Compound  Space group  System  Functional  Remark  Result
Hf5ZrN5  C2/m  O interstitial defect (O_i)  r²SCAN  with one N atom pushed out of its site  relaxation volume of one O interstitial 0.3 Å3
Fe9Co7  Pm-3m  O interstitial defect (O_i)  r²SCAN  -  relaxation volume of one O interstitial 10.7 Å3; O-induced change in net cell magnetic moment (one atom added) 0.44 μ_B
Fe2Co3  I4/mmm  interstitial O  r²SCAN  -  relaxation volume of one O interstitial 10.5 Å3; O-induced change in net cell magnetic moment (one atom added) 0.87 μ_B